{"formula": "RuF5 on CO-precovered Ru(0001) (7.9 CO/nm²)", "case": "periodic surface cell of 1.02 square nanometres", "xc": "rev-vdW-DF2", "nearest-neighbour distance from adsorbate Ru to surface Ru [Å]": 2.53, "nearest-neighbour F_ads–Ru_surf distance [Å]": 2.11, "longest ruthenium-fluorine bond length in the adsorbate [Å]": 2.05}